- Al7N2As5 (Cm), silicon-on-arsenic substitution (Si(As)) (site 3 of 3), site fraction 1/10: vdW-DF-cx (remark: doubtful) total magnetization of the cell 0.235 Bohr magnetons, max. atomic spin moment ms 0.073 Bohr magnetons
- stannite-type Cu2CdGeTe4, titanium-on-copper substitution (Ti(Cu)), site fraction 1/8: LDA (remark: doubtful: the moment doesn't fit the electron count, so bands are partly filled on this k-mesh) total magnetization of the cell 1.516 Bohr magnetons, max. atomic spin moment ms 1.368 Bohr magnetons
- Ni3Au (I4/mmm): r2SCAN total magnetization of the cell 10.31 Bohr magnetons, max. atomic spin moment ms 0.717 Bohr magnetons
- HfGeO4 (I41/amd), neutral H interstitial, 36-atom cell: r2SCAN total magnetization of the cell 1 Bohr magnetons, max. atomic spin moment ms 0.162 Bohr magnetons
- CsLiCl2 (P4/nmm), selenium-on-chlorine substitution (Se(Cl)) (6-fold site), site fraction 1/16: PBEsol+SOC total magnetization of the cell 1 Bohr magnetons, max. atomic spin moment ms 0.484 Bohr magnetons, maximum on-site orbital magnetic moment (absolute value) 0.441 Bohr magnetons
- PbSi2C3 (P3m1), neutral C vacancy (site 3 of 6), 36-atom cell: rSCAN (remark: doubtful: the moment doesn't fit the electron count, so bands are partly filled on this k-mesh) total magnetization of the cell 2.107 Bohr magnetons, max. atomic spin moment ms 0.195 Bohr magnetons
- Ti3Pt3GeSi2 (Imm2), neutral missing titanium atom (v(Ti)) (site 2 of 2), 36-atom supercell: PBEsol (remark: doubtful: the moment doesn't fit the electron count, so bands are partly filled on this k-mesh) total magnetization of the cell 1.384 Bohr magnetons, max. atomic spin moment ms 0.088 Bohr magnetons
- RbK2TlCl4 (P2/m), sulfur-on-chlorine substitution (S(Cl)) (next to 3 K, 1 Rb and 2 Tl), site fraction 1/16: PBEsol total magnetization of the cell 1 Bohr magnetons, max. atomic spin moment ms 0.421 Bohr magnetons
- CaPbTi2O6 (Amm2), neutral titanium self-interstitial (Ti(i)), 40-atom supercell: PBEsol (remark: doubtful) total magnetization of the cell 0.370 Bohr magnetons, max. atomic spin moment ms 0.316 Bohr magnetons
- CdZn3S3Se (Pma2), neutral Zn vacancy (next to 2 S and 2 Se), 32-atom cell: r2SCAN+rVV10 (remark: doubtful: the moment doesn't fit the electron count, so bands are partly filled on this k-mesh) total magnetization of the cell 0.889 Bohr magnetons, max. atomic spin moment ms 0.171 Bohr magnetons
- ScIn2N3 (Immm), neutral missing scandium atom (v(Sc)), 30-atom supercell: MS-B86bl total magnetization of the cell 2.921 Bohr magnetons, max. atomic spin moment ms 0.214 Bohr magnetons
- D0c Pt3Al, cobalt-on-aluminum substitution (Co(Al)), site fraction 1/8: PBEsol (remark: doubtful) total magnetization of the cell 3.721 Bohr magnetons